formula & symmetry & system & functional & remark & strain normal to the shear plane at 10.5% shear strain [%] & strain normal to the shear plane at 14% shear strain [%] & strain normal to the shear plane at 17.5% shear strain [%] & strain normal to the shear plane at 21% shear strain [%] & strain normal to the shear plane at 24.5% shear strain [%] & strain normal to the shear plane at 28% shear strain [%] \\
\hline
PtAl$_{2}$ & Fm-3m & fluorite-type structure, at 8 GPa hydrostatic pressure, shear on (001) along [110] with other stresses relaxed, stress and strain relative to the pressurized state & r2SCAN meta-GGA & past the first instability in r2SCAN & -1.6 & -2.9 & -4.7 & -6.6 & -8.9 & -11.4 \\